ilmenite magnesium metastannate (11-20), film thickness 7.9 Å | HSE06 | computed smallest direct gap: 2.884 eV
ordered PbSe0.125S0.375Te0.5 in R-3m | PW91 (remark: doubtful: it includes the strain energy of another functional's geometry) | energy of mixing from Pb2SeTe and Pb2STe in the R-3m structure: 1.977 meV/atom
zinc-blende FeN in F-43m, (110) surface, 10.3 Å film | RPBE (remark: doubtful) | density of states within about 0.2 eV of the Fermi level: 0.710 states/eV per atom
Co6Ru in C2/m, cobalt-site aluminum (next to 10 Co and 2 Ru), 4.17% Al-doped | PBEsol | lattice constant a: 7.868 Å | lattice constant b: 3.512 Å | lattice constant c: 5.553 Å | mean distance from the doped site to its 12 nearest neighbours: 2.529 Å | change in volume per atom: 0.843 %